Computed values

Within DFT (PBEsol), Ag2InN2I (I-4m2) (+1.5% biaxial strain in the (001) plane, other dimensions held) is found to have an electronic density of states near the Fermi level (within about 0.2 eV) of 0.343 states/eV per atom, a ΔE vs. the undeformed cell of 6.430 meV atom⁻¹ and a direction-averaged in-plane stress σ_ip (positive for tension) of 3.977 GPa.

Within PET-OMat-S (machine-learned potential), HfNbO4 (P21212) is found to have a volume of 12.4 Å³ per atom.

SnSi5C6 (Cm) ((001)-plane biaxial strain: -2.4%) was studied in DFT (PBEsol), where its volume equals 10.8 Å³ per atom.

alpha-Hf ((10-10)-plane biaxial strain: -0.75%) was studied in DFT (PBEsol), where its theoretical E_gap equals 0.00 eV. Measurements on unstrained Hf (hcp, P63/mmc) find a band gap of 0 eV (a metal, no gap).

KTaS3 (R3c) was studied in DFT (PBE), where its conduction-band effective mass equals 0.57 m_0.

Within MACE-MPA-0 (machine-learned potential), Ge3Si3N8 (C2) (remark: without LO-TO splitting) is found to have a highest phonon wavenumber at q = 0 (without LO–TO splitting) of 890 1/cm.

CuTiF6 (P-1) was studied in r2SCAN meta-GGA, where its maximum spin magnetic moment on a single atom equals 0.805 μ_B.

RhIr5Al6 (P4/mmm) was studied in r2SCAN meta-GGA (remark: doubtful), where its electronic density of states near the Fermi level (within about 0.4 eV) equals 0.231 states/eV per atom.